Simulation summary

DFT (r2SCAN) run on Nb3AlC (niobium aluminum carbide) [Cmcm], (010) facet, outermost layer Al, subsurface 2 Nb finished: work function = 4.38 eV
DFT (r2SCAN) run on Sc-Zr-In compound ScZr6In [P4/mmm], (101) facet, outermost layer a half layer of Zr, subsurface ScZr finished: work function = 3.21 eV